Calculated properties

amorphous InGaZnO4 with a low mass density of 5.53 g cm⁻³, Zn atom (bonded to 4 O; to 5 O without the defect; 2.86 Å from the defect) at interstitial H (charge -1; as H on metal; nearest metals Zn at 1.7 Å, In at 1.9 Å, Zn at 2.9 Å, In at 2.9 Å and In at 3.4 Å) by HSE06 on r2SCAN geometries (remark: such values missed their lab check; a learned potential made the glass; usually not the lowest form at this charge) → QCC C_Q for Zn-67 -17.2 MHz